Computed values

Compound	Space group	Case	Functional	Remark	E_surf [J m-2]	experimental value
Hf3CN2	Immm	(001) surface, 19.3 Å film	DFT (PBEsol)	-	2.80	-
tetragonal In1 Lu2 Pd2(100) surface	No. 127	11.4 Å slab	DFT (r2SCAN)	-	1.41	-
trigonal Ag1 Au3 In1(11-20) surface	No. 156	9.2 Å slab	DFT (PBE)	-	0.62	-
orthorhombic Rh1 Ru2(001) surface	No. 63	10.7 Å slab	WC	doubtful: it includes the strain energy of another functional's geometry	2.87	-
rhombohedral Mg1 Zr1(11-20) surface	No. 166	10.6 Å slab	DFT (r2SCAN)	-	1.43	-
zinc-blende ZnSe(110) surface	No. 216	8.0 Å slab	BLYP+D3(BJ)	-	0.74	surface energy = 0.6 J/m² ((110) face, fracture energy, fracture experiments)
cubic W(111) surface	No. 223	8.4 Å slab	DFT (PBE)	doubtful: it includes the strain energy of another functional's geometry	3.60	W (Im-3m): mean surface energy = 2.9 J/m²
Nb2AsP	Imm2	(100) surface, 5.1 Å film	PET-OMAD-S (machine-learned potential)	-	2.57	-
hexagonal La2O3(0001) surface	-	18.6 Å slab	r2SCAN+rVV10	doubtful: it includes the strain energy of another functional's geometry	0.98	-
tetragonal Mg1 P2 Sn1(110) surface	No. 122	4.2 Å slab	DFT (PBE)	-	0.56	-
ruthenarsenite (RuAs)	-	(001) facet, 6.3 Å slab	DFT-LDA	doubtful: it includes the strain energy of another functional's geometry	1.87	-
monoclinic Cd1 Hf4 Pt1(100) surface	No. 12	16.9 Å slab	PET-OMat-S (machine-learned potential)	-	2.10	-
orthorhombic Al1 Ge1 Na3 Se1(010) surface	No. 46	20.6 Å slab	RPBE+D3	doubtful: it includes the strain energy of another functional's geometry	0.40	-
wurtzite CdS(10-10) surface	-	14.3 Å slab	DFT (r2SCAN)	-	0.42	-
PdAu	P-6m2	(11-20) surface, 8.4 Å film	EAM (force field)	-	1.42	-
NiCoB2	P21/m	(001) surface, 5.3 Å film	DFT (r2SCAN)	-	2.42	-
corundum-type In2O3(0001) surface	-	4.8 Å slab	DFT (r2SCAN)	-	1.39	-
trigonal As2 Bi1 Ga2 In1(11-20) surface	No. 156	8.6 Å slab	PET-OMAD-S (machine-learned potential)	-	0.34	-
antiferrodistortive SrTiO3(100) surface	-	8.2 Å slab	DFT (PBEsol)	-	1.13	-
hexagonal S1 Se2 Zn3(10-10) surface	No. 186	10.3 Å slab	PET-OMAD-S (machine-learned potential)	-	0.36	-
CsCl-type VMn(110) surface	-	6.1 Å slab	MACE-MPA-0 (machine-learned potential)	-	2.64	-
epsilon-FeSi	P213	(001) surface, 8.8 Å film	rev-vdW-DF2	doubtful: it includes the strain energy of another functional's geometry	2.69	-
trigonal N2 Nb1 V1(11-20) surface	No. 156	9.2 Å slab	DFT (PBEsol)	-	1.70	-
bcc Fe	Im-3m	(110) surface, 7.9 Å film	DFT (PBEsol)	-	2.91	Fe (Im-3m): mean surface energy = 1.95 J/m²
Co	Fm-3m	(110) surface, 6.1 Å film	EAM (force field)	-	2.28	Co (Fm-3m): mean surface energy = 2.282 J/m² (high temperature, near melting point)
orthorhombic Ir1 Pd2(010) surface	No. 65	5.8 Å slab	DFT (PBEsol)	-	2.73	-
Au2AgSn	Cmcm	(110) surface, 10.2 Å film	DFT (r2SCAN)	doubtful: it includes the strain energy of another functional's geometry	0.69	-
tetragonal B1 Ni2(101) surface	No. 140	8.0 Å slab	PET-OMat-S (machine-learned potential)	-	2.27	-
rhombohedral H4 La1 Sc1(11-20) surface	No. 166	7.3 Å slab	DFT (PBE)	-	0.71	-
monoclinic Pd1 Pt4(100) surface	No. 12	8.0 Å slab	EAM (force field)	-	2.29	-
tetragonal S2 Ti1(110) surface	No. 122	5.7 Å slab	DFT (PBE)	doubtful: the cells may differ in a second way, such as a distortion that only some of them made, so their differences needn't come from the stated change	0.01	-
HgCd2S2Se	P3m1	(11-20) surface, 8.4 Å film	MACE-MPA-0 (machine-learned potential)	-	0.22	-